A neutral Pd-on-Pt antisite (3-fold site) in Pd4Pt2GeSi2 (P1) (27-atom simulation cell) was studied in r2SCAN-L, where its density of states within about 0.4 eV of the Fermi energy equals 0.226 states/eV per atom.
Within DFT (PBEsol), Y at the Ca position in TaCaSr2O6 (P2_1/c) (1-in-4 replacement) is found to have a density of states within about 0.4 eV of the Fermi energy of 0.922 states/eV per atom.
Within hybrid DFT (HSE06), Sn3Ge4Si5 (P1) is found to have a density of states within about 0.4 eV of the Fermi energy of 0.038 states/eV per atom.
Within HISS, a neutral Sc vacancy in HfSc2S4 (Cmmm) (28-atom simulation cell) is found to have a density of states within about 0.4 eV of the Fermi energy of 0.269 states/eV per atom.